Task: estimate the r2SCAN ΔSCF on r2SCAN+rVV10 geometries result for an O atom (in C4H12O4Ti; bonded to C and Ti; O-C 1.40 Å, O-Ti 1.81 Å; one of 2 alike) of reacted Ti(OMe)4 (turned into C4H12ClO4Ti (with Cl from the slab, on Si)) on Cl-terminated Si(100)-(2×1) (one Cl per dimer atom) (θ = 0.85 nm⁻²) (remark: its lab check passed, but had no case like this; other products may be lower).
Answer: O 1s binding energy (referenced to the vacuum level of the adsorbate-free surface, calibrated to one measured line) 536.50 eV

Task: estimate the rev-vdW-DF2//r2SCAN+rVV10 result for Hf(NMe2)4 adsorbed on GaN(10-10), with one OH on each top Ga and one H on each top N (not dissociated, surface concentration 1.01E14 cm-2) (remark: not checked against measurements; at best metastable, as a reacted form is lower in r2SCAN+rVV10).
Answer: ΔE_ads (negative means binding) -1.18 eV

Q: What does PBEsol give for the band of the Mo-Cl stretch of Cl bonded to Mo (one mode per cell) at the reacting site before the step O-H* + (O)2MoCl3* → (O)3MoCl2* + HCl (earlier: MoCl5 binds at O-H and loses Cl as HCl, then the grafted group loses Cl as HCl to another O-H) on amorphous SiO2 surface with 4.1 OH groups per nm² (slab model with a cell area of 1.5 nm²) (remark: such values missed their lab check in r2SCAN+rVV10; one small patch, and a learned potential made the glass; less sure, as it couples to atoms that were held)?
A: The harmonic frequency ω is 423 cm-1.

Task: estimate the rev-vdW-DF2 result for a bilayer of H-MoSTe (S-Mo-Te from the bottom) on H-MoSTe (Te-Mo-S from the bottom) sliding from AbA BcB to AbA CaC stacking (site order: bottom to top, uppercase = anion) (remark: not checked against measurements).
Answer: unit-cell parameter frozen at the single-layer value 3.342 angstrom, change in the electrostatic potential rise from the vacuum below to the vacuum above 181.4 mV, 2D ferroelectric polarization (half the magnitude of the out-of-plane dipole change per area on switching) 0.803 pC/m, 2D elastic stiffness c11 (single layer) 110.9 N/m and 2D elastic stiffness c12 (single layer) 23.5 N/m

Q: What does DD-RSH-CAM give for interstitial Ag in rhombohedral LaAlO3 (R-3c) (remark: a further charge may be stable; a lower state may be missing; the guest may have taken a host atom's site; this method missed its lab check)?
A: The lowest value of q among the stable charge states is -1 e.

Task: estimate the r2SCAN-D4//ωB97X-D3(BJ) result for the reactant complex of the gas-phase protolysis In(CH3)(OH)2 + H2O → In(OH)3 + CH4 (singlet) (remark: not checked against measurements).
Answer: enthalpy relative to the separated reactants at 298 K -65.1 kJ/mol

Q: What does rev-vdW-DF2 give for an ordered monolayer of the phosphonic acid C7H9O3P (R-PO(OH)2 → RPO3H* + ½ H2, R = benzyl) on bare Mo(110) (4.77 molecules per nm², 2 per cell) (remark: this kind of calculation missed its lab check; such tilts were far too large)?
A: The average tail tilt angle from the surface normal is 40 deg.

Q: What does RPBE on r2SCAN+rVV10 geometries give for one Sr atom on free-standing monolayer 1T-SnS2 with one S vacancy in the upper face (remark: the same calculation in r2SCAN+rVV10 missed its lab check; the highest hop lies on one face, not in the crossing)?
A: The ΔE_TS for passing through the sheet (ref. adatom on pristine sheet) is 0.61 eV.

Q: What does HSE06-D3(BJ)//r2SCAN+rVV10 give for the reaction Al* + F* + Htfac(g) → Al(tfac)* + HF(g) (tfac = trifluoroacetylacetonate) at a top Al atom (originally bonded to 5 F) on α-AlF3(01-12) at its fivefold site (1.92 nm² cell) (remark: not checked against measurements)?
A: The energy change on ligand uptake is -1.22 eV.

Task: estimate the PBEsol ΔSCF on HSE06 geometries result for an Al atom (bonded to 4 O at 1.71 to 1.78 Å; 4.9 Å from the defect's centre; 0.9 Å into the amorphous Al2O3 from the interface) at an O vacancy with added H (charge +3; 2.1 Å into the amorphous InGaZnO4 from the interface) in a stack of amorphous InGaZnO4 capped with amorphous Al2O3 (remark: atoms' shifts narrowly missed their lab check; one small model of the interface; includes a wider rearrangement of the stack; an unsure alignment; atoms move off their sites; the passivant doesn't stay bonded at the defect; the frozen core made Al's shifts 12% off in test molecules).
Answer: ΔBE(Al 2p) vs. the interior mean of defect-free amorphous Al2O3 0.31 eV, Al 2p initial-state shift with respect to the average binding energy in the interior of the amorphous Al2O3 without the defect 0.38 eV and screening contribution to the Al 2p binding-energy shift with respect to the average inside the a-Al2O3 without the defect -0.07 eV

Q: What does DD-PBE0 on HSE06 geometries give for a rhenium substitutional on silicon (ReSi) in zinc-blende Si0.5Ge0.5 (an ordered alloy, charge 0, spin 1/2, about D2d symmetry, nucleus: Si with 4 Ge at 2.40 to 2.41 Å, 3.93 Å from the atom with the most spin, mean of 8 alike) (remark: the isotropic part lacks core polarization)?
A: The A_iso(²⁹Si) is -24.2 MHz and the axial spin-dipolar term b of the ²⁹Si A-tensor (A∥ = a_iso + 2b) is -2.55 MHz.

Task: estimate the r2SCAN molecular dynamics result for the recoil ejection of Cu from the surface of initially bare Cu(111), then modified (added F: 6.1 per nm²) (kick along the outward normal to the Cu atom, which has 9 Cu-Cu and 1 Cu-F bonds to the surface and lies 1.44 Å below the highest atom, 0.66 nm² cell at 0 K, one trajectory after a recoil of 5.739 eV) (remark: may be off, as the trajectory didn't conserve energy well).
Answer: Cu rise (t = 123.64 fs) 3.56 angstrom, Cu rise (t = 149.79 fs) 4.02 angstrom and Cu rise (t = 185.75 fs) 4.50 angstrom